First-principles data

compound	symmetry	functional	computed band gap [eV]	measured
Sc₂S₃ (scandium(III) sulfide)	P1̄, triclinic	r²SCAN	1.6	Sc2S3 (Fddd): band gap = 2.8 eV